First-principles data

bare Ru(0001), surface Ru atom (bonded to 9 Ru, and to Mo of the adsorbate; level with the adsorbate-free surface's top heavy atom) beside the adsorbed product of the step MoCl4* → MoCl3* + Cl* (earlier: MoCl5 dissociates at its bond to Cl), coverage 0.99 per nm² by r2SCAN on r2SCAN+rVV10 geometries (remark: the product may have lower forms) → Bader atomic charge q(Ru) in the electronic ground state -0.09 e, net Bader charge of the core-ionized ruthenium atom, core-hole charge included -0.40 e